DFT results

Formula & Case & Method & Remark & Result \\
\hline
α-cristobalite SiO2(101) slab with single (Q3) silanols at a coverage of 4.9 nm⁻² & C atom (in a molecule with no bond to the surface; bonded to 3 H and N; one of 6 alike) of intact adsorbed HfCp(NMe2)3, surface coverage 0.61 nm⁻² & PBEsol ΔSCF on r²SCAN+rVV10 geometries & not checked against measurements & core-level C 1s binding-energy shift (relative to C bonded to 3 H and N in gaseous HfCp(NMe2)3) 0.64 eV \\
pristine copper (111) substrate & C atom (bonded to 2 H and 2 C) of intact adsorbed EtCOOH, surface coverage 1.14 nm⁻² & RPBE ΔSCF on r²SCAN+rVV10 geometries & not checked against measurements; the hole is probably overscreened in this small cell; a charge-transfer final state, so the main line may lie higher & core-level C 1s binding-energy shift (relative to C bonded to 2 H and 2 C in gaseous EtCOOH, after adding the adsorbate-free surface's work function) -0.53 eV \\
bare Ru(0001) & C atom (bonded to H, 2 C and Ru, and to 2 Ru of the surface) of intact adsorbed (benzene)(1,3-cyclohexadiene)ruthenium, coverage 0.99 per nm² & RPBE ΔSCF on r²SCAN+rVV10 geometries & not checked against measurements; partly dissociated, with a bond stretched by over 18%; at best metastable, as a reacted form is lower & core-level C 1s binding-energy shift (relative to C bonded to H, 2 C and Ru in gaseous Ru(C6H6)(chd), 1.42, 1.43 and 2.13 Å from its heavy neighbours, after adding the adsorbate-free surface's work function) -0.09 eV \\
bare α-Al2O3(0001) & C atom (bonded to H and 2 C; C-C 1.40 to 1.41 Å; one of 2 alike) of intact adsorbed ZrCp(NMe2)3, coverage 0.73 per nm² & r²SCAN ΔSCF on r²SCAN+rVV10 geometries & not checked against measurements; partly dissociated, with a bond stretched by over 18%; at best metastable, as a reacted form is lower & core-level C 1s binding-energy shift (relative to C bonded to H, 2 C and Zr in gaseous ZrCp(NMe2)3) -0.41 eV; initial-state part of the C 1s shift (relative to C bonded to H, 2 C and Zr in gaseous ZrCp(NMe2)3) 0.48 eV; final-state (screening) part of the C 1s shift (relative to C bonded to H, 2 C and Zr in gaseous ZrCp(NMe2)3) -0.89 eV \\